Calculated properties

crystal, symmetry, system, functional, surface formation energy [J m-2]
Nb4GaB, P4/mcc, (101) surface, DFT-r2SCAN, 2.61